a film of La2O2S(01-11) on La2SiO5(10-1) was studied in r²SCAN+rVV10, where its work of interfacial separation equals 0.87 J/m2, its minimum interfacial distance equals 2.49 Å and its interfacial dipole energy equals -0.12 eV.
Within r²SCAN+rVV10, a film of Cu(100) on MnS(100) (remark: this method failed a lab check: work of separation) is found to have a work of interfacial separation of 1.34 J/m2.